{"compound": "CaCs2I2Cl2", "space_group": "I4/mmm, tetragonal", "method": "r²SCAN+D3(BJ)", "remark": "doubtful", "electron effective mass [m₀]": 0.51}
{"compound": "Pd2Cl5F3", "space_group": "Cm, monoclinic", "method": "r²SCAN+SOC", "electron effective mass [m₀]": 0.71}